compound; symmetry; system; functional; reciprocal of the direction-averaged inverse hole effective mass [mₑ]
ordered Ga0.25Al0.75P0.5Sb0.5; Amm2; uniaxial strain ε = -2% along [001]; optB88-vdW; 0.200